DFT results

Task: estimate the SevenNet-0 (machine-learned potential) result for FeCo2PtN (P4/mmm).
Answer: formation energy -0.06 eV/atom